an N vacancy with added F near the interface of Si3N4 on the polar faces of GaN (1.5 Å into the amorphous Si3N4 from interface 1, the Ga face, (0001), of GaN against Si3N4) was studied in r2SCAN (remark: one site in one model; the defect moves or rebonds away from this site; not checked against measurements), where its EB for F relative to F_i 4.7 Å into a-Si3N4 (EF at GaN VBM, EB > 0 bound) equals 3.86 eV, its fluorine binding energy relative to the interstitial 4.7 Å inside amorphous Si3N4, with the Fermi level at the middle of the GaN band gap (positive if bound) equals 1.94 eV and its F binding energy (positive if bound) relative to interstitial F 4.7 Å into amorphous Si3N4, Fermi level at the CBM of GaN equals 0.55 eV.